DFT results

When a (100) slab of Cd₂ZnS₂Se (I4̄m2, tetragonal) (6.1 Å thin film) is calculated with PBEsol, the conduction band minimum below the vacuum level is 4.08 eV. When a (001) slab of sanmartinite (zinc tungstate) (10.0 Å thin film) is calculated with PBEsol, the conduction band minimum below the vacuum level is 4.41 eV. When a (010) slab of Bi₃SbSe₂Te₄ (Cm, monoclinic) (4.3 Å thin film) is calculated with PBE, the conduction band minimum below the vacuum level is 3.28 eV. We ran PBE on the (100) surface of Al6P3As2Sb (C2) (18.0 Å film) and found that its conduction band minimum below the vacuum level is 4.46 eV.